- gold (No. 225), Te solute atom at an Au lattice site, coherent TB on (111),: r2SCAN (VASP) Bader charge on Te at the site closest to the fault plane 0.4 e, d_min(Te–Au) at the site closest to the fault plane 2.984 Å, off-center displacement of Te at the site closest to the fault plane 0.00 Å, Bader charge of Te far from the fault 0.4 e, shortest Te–Au bond length far from the fault 2.974 Å, off-site shift Δr(Te) at a site remote from the fault 0.00 Å
- (101) surface of α-cristobalite SiO2 with a single-silanol density of 4.9 nm⁻², Te atom (in C3H9ClSbSiTe; bonded to Si and Sb) of the adsorbed product of the step O-SbCl2* + Te(SiMe3)2 → O-SbCl(Te(SiMe3))* + SiMe3Cl (earlier: SbCl3 binds at O-H and loses Cl as HCl), coverage 0.61 per nm²: r2SCAN on r2SCAN+rVV10 geometries (remark: the product may have lower forms; less sure, as electrons probably drifted into a level that the hole pulls down) Bader atomic charge q(Te) in the core-hole final state, hole charge counted -0.42 e, screening electrons gained by the adsorbate with the core hole (Bader count, which overstates charge transfer) 0.15